DFT results

- W2MoSiC4 in P3m1, No. 156, biaxially strained by -1% in the (0001) plane: HISS calculated band gap 0.00 eV
- CsK2Ag3C6 in C2/m, No. 12: MACE-MPA-0 (machine-learned potential) bulk modulus 33 GPa
- Y2Co5Sb2 in P4/mmm, No. 123: DFT (LDA) energy of formation -0.12 eV per atom
- CaMnAsH in P4/nmm: hybrid DFT (HSE06) (remark: doubtful: it includes the strain energy of another functional's geometry) energy of formation -0.45 eV per atom
- Rh2Cu3Pt3 in C222, on the lattice of Rh2Ir3Pt3: hybrid DFT (HSE06) calculated band gap 0.00 eV
- Ta4Rh4As3P in Pm: DFT (r2SCAN) volume 15.0 Å³ per atom
- Hf4Te5S in C2/m, No. 12: PET-MAD-S 1.6 (machine-learned potential) energy of formation -1.01 eV per atom
- Sc2Al3SiGe in P1, No. 1: r2SCAN+D3(BJ) density of states within about 0.4 eV of the Fermi level 0.283 states/eV per atom
- Y2ScHf3Ir6 in Immm, No. 71: r2SCAN+SOC volume 18.0 Å³ per atom
- WPt4Ag3 in I4/mmm, No. 139: TM volume 15.7 Å³ per atom
- AlSn in P-6m2, No. 187, in the InSn lattice: MS-PBEl calculated band gap 0.00 eV
- CoPd4Ni2Cu in P4mm, No. 99: hybrid DFT (HSE06) density of states within about 0.2 eV of the Fermi level 0.402 states/eV per atom, spin polarisation near the Fermi level -50.85 %, largest spin moment on one atom 2.428 μB